First-principles data

compound & space group & case & functional & result \\
\hline
β-Si$_3$N$_4$ & P6$_3$/m, hexagonal & Ta$_\text{Si}$, charge 0, spin 1/2, about Cs symmetry, nucleus: N with 2 Si at 1.69 to 1.71 Å and 1 Ta at 1.94 Å, 1.94 Å from the atom with the most spin, mean of 2 alike & HSE06 & a$_{iso}$(¹⁴N) -1.78 MHz; ¹⁴N anisotropic hyperfine constant b (A∥ = a + 2b) 1.13 MHz; C$_Q$(¹⁴N) 1.11 MHz; asymmetry parameter η 0.17; N↑ − N↓ in the atom's Voronoi cell 0.038 electrons; N$_s$↑ − N$_s$↓ in the atom's PAW sphere -0.001 electrons \\
AlN & - & V$_\text{Al}$, charge -1, spin 1, about Cs symmetry, nucleus: N with 4 Al at 1.89 to 1.93 Å, 2.88 Å from the atom with the most spin, mean of 3 alike & PBEsol on HSE06 geometries & a$_{iso}$(¹⁴N) 1.49 MHz; ¹⁴N anisotropic hyperfine constant b (A∥ = a + 2b) 1.08 MHz; C$_Q$(¹⁴N) 0.13 MHz; N↑ − N↓ in the atom's Voronoi cell 0.039 electrons \\